Q: What does r2SCAN meta-GGA give for a Ta5Ru(010) slab (Cmmm) (t_film = 20.5 Å)?
A: The density of states within about 0.2 eV of the Fermi level is 0.846 states/eV per atom.

Q: What does HSE06 hybrid DFT give for a Ti4WRu3(110) slab (P4/mmm) (t_film = 6.5 Å)?
A: The density of states within about 0.2 eV of the Fermi level is 0.634 states/eV per atom.

Task: estimate the r2SCAN meta-GGA result for a ZrNbSb(001) slab (I4/mmm) (t_film = 22.3 Å).
Answer: density of states within about 0.2 eV of the Fermi level 0.643 states/eV per atom

Task: estimate the HSE06 hybrid DFT result for a (101) film of Mg5Y (about 13 Å thick ({301} on the underlying tetragonal axes), with Ag for the outermost Mg).
Answer: density of states within about 0.2 eV of the Fermi level 0.519 states/eV per atom

Q: What does r2SCAN+SOC give for an Y2Ge3(001) slab (Immm) (t_film = 4.2 Å)?
A: The density of states within about 0.2 eV of the Fermi level is 1.027 states/eV per atom.

Task: estimate the HISS result for a Co2Ni8Zn(100) slab (C2/m) (t_film = 12.2 Å) (remark: doubtful: the cells may be in different spin or electronic states, so their differences needn't come from the stated change).
Answer: density of states within about 0.2 eV of the Fermi level 0.190 states/eV per atom, spin polarisation near the Fermi level 22.00 % and largest spin moment on one atom 2.393 μB

Q: What does HSE06 hybrid DFT give for a HfAg(001) slab (P4/nmm) (t_film = 6.5 Å)?
A: The density of states within about 0.2 eV of the Fermi level is 1.423 states/eV per atom.

Task: estimate the DFT (PBEsol) result for a MnNi3(0001) slab (P63/mmc) (t_film = 6.1 Å) (remark: doubtful).
Answer: density of states within about 0.2 eV of the Fermi level 1.458 states/eV per atom and spin polarisation near the Fermi level -30.81 %

Task: estimate the DFT (PBEsol) result for a (100) slab of HfNbPd (film thickness ~8 Å, plane indexed on the ordered lattice, Ni replacing the outermost Pd atoms).
Answer: density of states within about 0.2 eV of the Fermi level 0.964 states/eV per atom

Task: estimate the r2SCAN+rVV10 result for a V4NiGa(100) slab (Cmmm) (t_film = 5.9 Å).
Answer: density of states within about 0.2 eV of the Fermi level 1.024 states/eV per atom

Q: What does vdW-DF3-opt2 give for a (100) film of YAuCuSi2 (about 10 Å thick)?
A: The density of states within about 0.2 eV of the Fermi level is 0.410 states/eV per atom.

Task: estimate the HSE03 result for the (110) surface of Sc3CP (Cmcm) (13.3 Å film).
Answer: density of states within about 0.2 eV of the Fermi level 0.606 states/eV per atom

Q: What does DFT (PBEsol) give for a VCo3Ga2(110) slab (P4/mmm) (t_film = 5.7 Å)?
A: The density of states within about 0.2 eV of the Fermi level is 0.851 states/eV per atom, the spin polarisation near the Fermi level is -34.61 % and the largest spin moment on one atom is 1.103 μB.

Task: estimate the r2SCAN+rVV10 result for Zr5Ru4Ni (P4/mmm).
Answer: density of states within about 0.2 eV of the Fermi level 0.581 states/eV per atom

Q: What does DFT (PBEsol) give for an AgCu8(10-11) slab (R-3) (t_film = 7.6 Å)?
A: The density of states within about 0.2 eV of the Fermi level is 0.336 states/eV per atom.

Q: What does MS1 give for a 2D sheet of Co2NiTe6 (P-31m) (layer count 1) (remark: doubtful: the k-mesh, or the interpolation on it, may be too coarse)?
A: The density of states within about 0.2 eV of the Fermi level is 0.333 states/eV per atom.

Task: estimate the r2SCAN meta-GGA result for the (110) surface of YZr2Ga (Cmcm) (8.3 Å film).
Answer: density of states within about 0.2 eV of the Fermi level 1.005 states/eV per atom

Task: estimate the HSE03 result for the (001) surface of LiLaSn2 (Cmcm) (11.3 Å film).
Answer: density of states within about 0.2 eV of the Fermi level 0.393 states/eV per atom

Q: What does mBEEF give for a 2D sheet of HfBiTe (R-3m) (layer count 2)?
A: The density of states within about 0.2 eV of the Fermi level is 0.429 states/eV per atom.

Task: estimate the r2SCAN+rVV10 result for the (10-10) surface of MgNi (P63/mmc) (12.9 Å film).
Answer: density of states within about 0.2 eV of the Fermi level 0.609 states/eV per atom

Q: What does HSE12s give for a Ti2TaNi2Al5(100) slab (P4/mbm) (t_film = 17.2 Å)?
A: The density of states within about 0.2 eV of the Fermi level is 0.396 states/eV per atom.

Q: What does DFT (PBEsol) give for the (010) surface of PtSeTe (P21/m) (5.9 Å film)?
A: The density of states within about 0.2 eV of the Fermi level is 0.453 states/eV per atom.

Q: What does HSE06 hybrid DFT give for CoGaGe (P4/nmm)?
A: The density of states within about 0.2 eV of the Fermi level is 0.246 states/eV per atom, the spin polarisation near the Fermi level is -3.54 % and the largest spin moment on one atom is 0.963 μB.

Task: estimate the vdW-DF3-opt2 result for the (110) surface of Ti5In4Ga (P4/mmm) (8.3 Å film).
Answer: density of states within about 0.2 eV of the Fermi level 1.205 states/eV per atom